Computed values

- BaGeRuZn$_{2}$ (P4/mmm, tetragonal): r²SCAN interband part of Im ε(ω) at a photon energy of 3 eV 14, interband part of Im ε(ω) at a photon energy of 5 eV 7.9
- HfIr$_{7}$ (Fm$\bar{3}$m, cubic): r²SCAN interband part of Im ε(ω) at a photon energy of 0.5 eV 94, interband part of Im ε(ω) at a photon energy of 0.75 eV 83, interband part of Im ε(ω) at a photon energy of 1 eV 42, interband part of Im ε(ω) at a photon energy of 1.25 eV 40, interband part of Im ε(ω) at a photon energy of 1.5 eV 38, interband part of Im ε(ω) at a photon energy of 2 eV 30